Simulation summary

rock-salt PbTe (Fm-3m), (001) surface, 6.4 Å film; LDA; electron affinity 3.6 eV [experiment: PbTe (Fm-3m): electron affinity = 4.7 eV]
As3Bi2Br3In2, atomically thin sheet; HSE06@PBE (remark: doubtful); electron affinity 4.8 eV
half-Heusler GePtTi, (110)-oriented surface, t_film = 4.2 Å; PBE; electron affinity 4.0 eV
InGaSe2, neutral In-on-Ga antisite in a sheet, 32-atom cell; PBE; electron affinity 4.3 eV